Simulation summary

CaTiPb₂O₆ (P4mm) was studied in r2SCAN meta-GGA, where its calculated lowest direct bandgap equals 2.143 eV. Within DFT-LDA, C₆H₂B₂Cl₂O₄ (P-1) (under an applied pressure of 2 GPa) is found to have a calculated lowest direct bandgap of 3.396 eV.